Calculated properties

CaYbH4 (space group P21/m) by HSE → computed smallest valence-to-conduction band separation at the same k-point 2.04 eV
orthorhombic Rb2As3 (space group Fmmm) by r²SCAN → high-frequency dielectric constant ε∞ (r2SCAN) 5.22